Ga2Y6S3 (space group C2/m) was studied in r2SCAN, where its mean atomic volume equals 24.6 Å³ per atom.

Within r2SCAN+rVV10, Y6AlSe4 (space group Cmcm) is found to have a mean atomic volume of 25.1 Å³ per atom.

CuZrGeAs (space group P4/nmm) was studied in r2SCAN, where its mean atomic volume equals 16.7 Å³ per atom.

Within r2SCAN, VCoKSe3 (space group P2_1/m) is found to have a mean atomic volume of 23.4 Å³ per atom.

YRuAl (space group Pnma) was studied in r2SCAN, where its mean atomic volume equals 18.8 Å³ per atom.

Within r2SCAN, Sc4AsP2S (space group P2/m) is found to have a mean atomic volume of 19.0 Å³ per atom.

Within r2SCAN, Sc2Ga2Al3 (space group C2/m) is found to have a mean atomic volume of 17.8 Å³ per atom.

Within r2SCAN, K2Ca2Si2O7 (space group P-31m) is found to have a mean atomic volume of 13.4 Å³ per atom.